First-principles data

DFT (r2SCAN) gives Mo3Cr3Si2 (space group R32) a magnetization of 0.037 T and a spin polarization of the density of states at the Fermi level of 2 %.
DFT (r2SCAN) gives Fe2Co5Pt5 (space group C2/m) a magnetization of 1.34 T and a spin polarization of the density of states at the Fermi level of -60 %.
r2SCAN+U predicts that NaNiCo2F8 (space group Cmmm) has a magnetization of 0.42 T.
r2SCAN+rVV10 gives Rb2La2PaS6 (space group C2/m) a magnetization of 0.033 T.
DFT (r2SCAN) gives Zr6MnAu (space group I4/mmm) a magnetization of 0.16 T and a spin polarization of the density of states at the Fermi level of -18 %.
DFT (r2SCAN) gives LiPuBi (space group P6_3/mmc) a magnetization of 0.92 T and a spin polarization of the density of states at the Fermi level of 100 %.
r2SCAN+U predicts that Li2CrF6 (space group P2_1/c) has a magnetization of 0.25 T.
DFT (r2SCAN) gives Ba4IrGa (space group C2/c) a magnetization of 0.001 T and a spin polarization of the density of states at the Fermi level of -61 %.
DFT (r2SCAN) predicts that Ba6InGa2 (space group Immm) has a magnetization of 0.029 T and a spin polarization of the density of states at the Fermi level of 23 %.
DFT (r2SCAN) gives ZrMnSb2 (space group P-3m1) a magnetization of 0.52 T and a spin polarization of the density of states at the Fermi level of -8 %.
r2SCAN+rVV10 predicts that Na2CeYSe4 (space group P2/m) has a magnetization of 0.055 T.
DFT (r2SCAN) gives TaNbWMn (space group F-43m) a magnetization of 0.13 T and a spin polarization of the density of states at the Fermi level of -58 %.
r2SCAN+U+rVV10 gives K2MoBrCl6 (space group P1) a magnetization of 0.037 T.
DFT (r2SCAN) gives Fe2TiIn (space group P4/mmm) a magnetization of 0.69 T and a spin polarization of the density of states at the Fermi level of -29 %.
r2SCAN+U+rVV10 predicts that Fe5(TeO3)6Cl2 (space group P1) has a magnetization of 0.38 T.
DFT (r2SCAN) predicts that Pd5Au2 (space group C2/c) has a magnetization of 0.14 T and a spin polarization of the density of states at the Fermi level of -67 %.